Calculated properties

Cu56Y21Al8Si15 glass; r²SCAN (remark: a learned potential made the glass); harmonic heat capacity (100 K): 0.258 J/(g K); harmonic heat capacity (150 K): 0.324 J/(g K); harmonic heat capacity (200 K): 0.356 J/(g K); harmonic heat capacity (250 K): 0.374 J/(g K); harmonic heat capacity (300 K): 0.385 J/(g K); harmonic heat capacity (400 K): 0.396 J/(g K)
amorphous Ge22As41S37; r2SCAN+rVV10 (remark: a learned potential made the glass); harmonic heat capacity (500 K): 0.412 J/(g K); harmonic heat capacity (600 K): 0.416 J/(g K)
Fe58Co7B35 glass; r²SCAN (remark: a learned potential made the glass); harmonic heat capacity (500 K): 0.569 J/(g K); harmonic heat capacity (600 K): 0.583 J/(g K)
amorphous Al0.61Si0.21La0.18O0.803N0.535; r2SCAN+rVV10 (remark: a learned potential made the glass); harmonic heat capacity (100 K): 0.187 J/(g K); harmonic heat capacity (150 K): 0.306 J/(g K); harmonic heat capacity (200 K): 0.410 J/(g K); harmonic heat capacity (250 K): 0.495 J/(g K); harmonic heat capacity (300 K): 0.564 J/(g K); harmonic heat capacity (400 K): 0.660 J/(g K)
amorphous B60N40 at 2.518 g/cm³; r2SCAN+rVV10 (remark: a learned potential made the glass); harmonic heat capacity (100 K): 0.147 J/(g K); harmonic heat capacity (150 K): 0.322 J/(g K); harmonic heat capacity (200 K): 0.517 J/(g K); harmonic heat capacity (250 K): 0.709 J/(g K); harmonic heat capacity (300 K): 0.885 J/(g K); harmonic heat capacity (400 K): 1.18 J/(g K)
amorphous Al0.35Hf0.24Si0.24Zr0.17O1.589N0.157; r2SCAN+rVV10 (remark: a learned potential made the glass); harmonic heat capacity (500 K): 0.566 J/(g K); harmonic heat capacity (600 K): 0.594 J/(g K)
amorphous La39Hf33Zr28 oxynitride with 43% N; r2SCAN+rVV10 (remark: a learned potential made the glass); harmonic heat capacity (500 K): 0.351 J/(g K); harmonic heat capacity (600 K): 0.360 J/(g K)
amorphous Ge30As30Te28Se12; r2SCAN+rVV10 (remark: a learned potential made the glass); harmonic heat capacity (100 K): 0.199 J/(g K); harmonic heat capacity (150 K): 0.235 J/(g K); harmonic heat capacity (200 K): 0.252 J/(g K); harmonic heat capacity (250 K): 0.261 J/(g K); harmonic heat capacity (300 K): 0.266 J/(g K); harmonic heat capacity (400 K): 0.272 J/(g K)
amorphous Si37C38H25 (at.%, 1.793 g/cc); r2SCAN+rVV10 (remark: a learned potential made the glass); harmonic heat capacity (100 K): 0.188 J/(g K); harmonic heat capacity (150 K): 0.362 J/(g K); harmonic heat capacity (200 K): 0.535 J/(g K); harmonic heat capacity (250 K): 0.694 J/(g K); harmonic heat capacity (300 K): 0.830 J/(g K); harmonic heat capacity (400 K): 1.03 J/(g K)
Zr67Ti33 glass; r²SCAN (remark: a learned potential made the glass; some cells are partly ordered); harmonic heat capacity (500 K): 0.319 J/(g K); harmonic heat capacity (600 K): 0.321 J/(g K)
amorphous Ge13Si20Sb25Se42; r2SCAN+rVV10 (remark: a learned potential made the glass); harmonic heat capacity (100 K): 0.203 J/(g K); harmonic heat capacity (150 K): 0.245 J/(g K); harmonic heat capacity (200 K): 0.269 J/(g K); harmonic heat capacity (250 K): 0.284 J/(g K); harmonic heat capacity (300 K): 0.292 J/(g K); harmonic heat capacity (400 K): 0.302 J/(g K)
amorphous As17Sb50Se24S9; r2SCAN+rVV10 (remark: a learned potential made the glass); harmonic heat capacity (500 K): 0.258 J/(g K); harmonic heat capacity (600 K): 0.259 J/(g K)
Fe77Mo10B13 glass; r²SCAN (remark: a learned potential made the glass); harmonic heat capacity (500 K): 0.437 J/(g K); harmonic heat capacity (600 K): 0.443 J/(g K)
amorphous Si52B7N23H18 (at.%, 2.011 g/cc); r2SCAN+rVV10 (remark: a learned potential made the glass); harmonic heat capacity (500 K): 1.03 J/(g K); harmonic heat capacity (600 K): 1.09 J/(g K)
amorphous (ZrO2)0.864(Al2O3)0.136; r2SCAN+rVV10 (remark: a learned potential made the glass); harmonic heat capacity (100 K): 0.179 J/(g K); harmonic heat capacity (150 K): 0.290 J/(g K); harmonic heat capacity (200 K): 0.380 J/(g K); harmonic heat capacity (250 K): 0.447 J/(g K); harmonic heat capacity (300 K): 0.497 J/(g K); harmonic heat capacity (400 K): 0.561 J/(g K)
amorphous Ge23As17Se60; r2SCAN+rVV10 (remark: a learned potential made the glass); harmonic heat capacity (500 K): 0.318 J/(g K); harmonic heat capacity (600 K): 0.320 J/(g K)
amorphous Co75Zr20P5; r²SCAN (remark: a learned potential made the glass; some cells are partly ordered); harmonic heat capacity (500 K): 0.380 J/(g K); harmonic heat capacity (600 K): 0.383 J/(g K)
amorphous (Nb2O5)0.333(TiO2)0.667; r2SCAN+rVV10 (remark: a learned potential made the glass); harmonic heat capacity (100 K): 0.215 J/(g K); harmonic heat capacity (150 K): 0.337 J/(g K); harmonic heat capacity (200 K): 0.433 J/(g K); harmonic heat capacity (250 K): 0.505 J/(g K); harmonic heat capacity (300 K): 0.559 J/(g K); harmonic heat capacity (400 K): 0.629 J/(g K)
Co48Fe30Nb11P11 glass; r²SCAN (remark: a learned potential made the glass); harmonic heat capacity (500 K): 0.412 J/(g K); harmonic heat capacity (600 K): 0.416 J/(g K)
amorphous Si0.78B0.13Ca0.09O0.395N0.967; r2SCAN+rVV10 (remark: a learned potential made the glass); harmonic heat capacity (500 K): 0.970 J/(g K); harmonic heat capacity (600 K): 1.04 J/(g K)
amorphous Si94Al6 oxynitride with 13% N; r2SCAN+rVV10 (remark: a learned potential made the glass); harmonic heat capacity (100 K): 0.242 J/(g K); harmonic heat capacity (150 K): 0.395 J/(g K); harmonic heat capacity (200 K): 0.525 J/(g K); harmonic heat capacity (250 K): 0.635 J/(g K); harmonic heat capacity (300 K): 0.729 J/(g K); harmonic heat capacity (400 K): 0.872 J/(g K)
amorphous Si51C21N15H13 (at.%, 2.253 g/cc); r2SCAN+rVV10 (remark: a learned potential made the glass); harmonic heat capacity (100 K): 0.209 J/(g K); harmonic heat capacity (150 K): 0.380 J/(g K); harmonic heat capacity (200 K): 0.534 J/(g K); harmonic heat capacity (250 K): 0.666 J/(g K); harmonic heat capacity (300 K): 0.772 J/(g K); harmonic heat capacity (400 K): 0.926 J/(g K)
amorphous As50Te50; r2SCAN+rVV10 (remark: a learned potential made the glass); harmonic heat capacity (500 K): 0.243 J/(g K); harmonic heat capacity (600 K): 0.244 J/(g K)
amorphous C81H19 (at.%, 2.206 g/cc); r2SCAN+rVV10 (remark: a learned potential made the glass); harmonic heat capacity (100 K): 0.154 J/(g K); harmonic heat capacity (150 K): 0.309 J/(g K); harmonic heat capacity (200 K): 0.481 J/(g K); harmonic heat capacity (250 K): 0.658 J/(g K); harmonic heat capacity (300 K): 0.830 J/(g K); harmonic heat capacity (400 K): 1.14 J/(g K)
amorphous Fe68B16Ni10Mo4Si2; r²SCAN (remark: a learned potential made the glass); harmonic heat capacity (500 K): 0.473 J/(g K); harmonic heat capacity (600 K): 0.481 J/(g K)
amorphous Si62C38 at 2.280 g/cm³; r2SCAN+rVV10 (remark: a learned potential made the glass); harmonic heat capacity (500 K): 0.958 J/(g K); harmonic heat capacity (600 K): 1.01 J/(g K)
amorphous Ga9Se82S9; r2SCAN+rVV10 (remark: a learned potential made the glass); harmonic heat capacity (500 K): 0.331 J/(g K); harmonic heat capacity (600 K): 0.333 J/(g K)
amorphous Sn34Ga33In33 oxide; r2SCAN+rVV10 (remark: a learned potential made the glass); harmonic heat capacity (500 K): 0.465 J/(g K); harmonic heat capacity (600 K): 0.481 J/(g K)
amorphous Ge14Sb36Te50; r2SCAN+rVV10 (remark: a learned potential made the glass); harmonic heat capacity (100 K): 0.175 J/(g K); harmonic heat capacity (150 K): 0.193 J/(g K); harmonic heat capacity (200 K): 0.201 J/(g K); harmonic heat capacity (250 K): 0.205 J/(g K); harmonic heat capacity (300 K): 0.207 J/(g K); harmonic heat capacity (400 K): 0.209 J/(g K)
Mo70Co30 glass (at.%); r²SCAN (remark: a learned potential made the glass; some cells are partly ordered); harmonic heat capacity (500 K): 0.287 J/(g K); harmonic heat capacity (600 K): 0.289 J/(g K)
amorphous (Al2O3)0.434(TiO2)0.45(Sc2O3)0.116; r2SCAN+rVV10 (remark: a learned potential made the glass); harmonic heat capacity (100 K): 0.227 J/(g K); harmonic heat capacity (150 K): 0.390 J/(g K); harmonic heat capacity (200 K): 0.530 J/(g K); harmonic heat capacity (250 K): 0.641 J/(g K); harmonic heat capacity (300 K): 0.726 J/(g K); harmonic heat capacity (400 K): 0.840 J/(g K)
amorphous Sb11Te50Se39; r2SCAN+rVV10 (remark: a learned potential made the glass); harmonic heat capacity (500 K): 0.229 J/(g K); harmonic heat capacity (600 K): 0.229 J/(g K)